First-principles data

crystal & space group & case & functional & remark & ionization energy [eV] \\
\hline
monoclinic ordered As2S1.5Se1.5 & #8 & free-standing 2D crystal, 3 ML & PBE+D3(BJ) & doubtful & 4.79 \\
NaBH4 & P42/nmc & (001) surface, 14.5 Å film & r²SCAN & - & 7.12 \\